Ga$_{4}$Rh [P$\bar{4}$2$_{1}$c], (001) facet, d$_{slab}$ = 6.5 Å | r2SCAN | mean distance to the nearest neighbour: 2.486 Å | distance between the film's outermost nuclei: 5.383 Å | shortest distance between two atoms: 2.457 Å
Pt$_{3}$Te$_{8}$ [R$\bar{3}$], (0001) facet, d$_{slab}$ = 10.8 Å | r2SCAN | mean distance to the nearest neighbour: 2.641 Å | distance between the film's outermost nuclei: 9.075 Å | shortest distance between two atoms: 2.590 Å
VCoO$_{4}$ [C2/m], (100) facet, d$_{slab}$ = 5.5 Å | HSE06 | mean distance to the nearest neighbour: 1.755 Å | distance between the film's outermost nuclei: 4.049 Å | shortest distance between two atoms: 1.610 Å
Pb$_{2}$GeBr$_{6}$ [P$\bar{3}$1m], ultrathin sheet, 1L | r2SCAN+rVV10 | mean distance to the nearest neighbour: 2.876 Å | height between the outermost atoms: 3.327 Å | lattice constant a: 7.362 Å
RhLaCa$_{2}$ [Cmcm], (110) facet, d$_{slab}$ = 3.7 Å | r2SCAN | mean distance to the nearest neighbour: 2.655 Å | distance between the film's outermost nuclei: 3.676 Å | shortest distance between two atoms: 2.263 Å
MoWTa, thin (100)-oriented layer, ≈13 Å thick, Mo → Nb substitution at the outermost Mo sites | PBEsol | mean distance to the nearest neighbour: 2.678 Å | height between the outermost atoms: 11.17 Å | distance from a replaced site to the nearest atom of the rest of the film: 2.606 Å
Al$_{4}$AuPdY$_{2}$ [Amm2], (010) facet, d$_{slab}$ = 4.3 Å | r2SCAN | mean distance to the nearest neighbour: 2.684 Å | distance between the film's outermost nuclei: 2.367 Å | shortest distance between two atoms: 2.573 Å
beta-chromium heminitride, (10$\bar{1}$0) facet, d$_{slab}$ = 4.1 Å | r2SCAN | mean distance to the nearest neighbour: 1.888 Å | distance between the film's outermost nuclei: 2.934 Å | shortest distance between two atoms: 1.847 Å
CrMn2Ni [Fm-3m], (110) surface, 8.0 Å film | PBEsol (remark: doubtful) | mean distance to the nearest neighbour: 2.407 Å | distance between the film's outermost nuclei: 6.343 Å | shortest distance between two atoms: 2.356 Å
Cu$_{4}$Ni$_{4}$Rh [I4/mmm], (001) facet, d$_{slab}$ = 7.0 Å | PBEsol | mean distance to the nearest neighbour: 2.450 Å | distance between the film's outermost nuclei: 5.246 Å | shortest distance between two atoms: 2.431 Å
BiPtSe [P2$_{1}$3], (001) facet, d$_{slab}$ = 6.4 Å | r2SCAN | mean distance to the nearest neighbour: 2.561 Å | distance between the film's outermost nuclei: 5.452 Å | shortest distance between two atoms: 2.438 Å
Fe3Ir8, (100) film, about 8 Å thick ({510} on the underlying cubic axes), with Pt for the outermost Ir | PBEsol | mean distance to the nearest neighbour: 2.571 Å | height between the outermost atoms: 7.556 Å | distance from a replaced site to the nearest atom of the rest of the film: 2.585 Å
GaZn$_{2}$CaSi, thin (100)-oriented layer, around 8 Å in thickness, indices relative to the ordered structure's axes, outermost Ca exchanged for Ba | PBEsol | mean distance to the nearest neighbour: 2.645 Å | height between the outermost atoms: 6.723 Å | distance from a replaced site to the nearest atom of the rest of the film: 3.361 Å
Al$_{3}$V$_{2}$ [P4$_{1}$32], (001) facet, d$_{slab}$ = 8.3 Å | r2SCAN | mean distance to the nearest neighbour: 2.540 Å | distance between the film's outermost nuclei: 7.516 Å | shortest distance between two atoms: 2.278 Å
CuNiLaSi$_{2}$ [I$\bar{4}$m2], (100) facet, d$_{slab}$ = 6.1 Å | r2SCAN | mean distance to the nearest neighbour: 2.454 Å | distance between the film's outermost nuclei: 4.331 Å | shortest distance between two atoms: 2.255 Å
CuScY [P4/nmm], (100) facet, d$_{slab}$ = 11.1 Å | r2SCAN | mean distance to the nearest neighbour: 2.639 Å | distance between the film's outermost nuclei: 9.072 Å | shortest distance between two atoms: 2.490 Å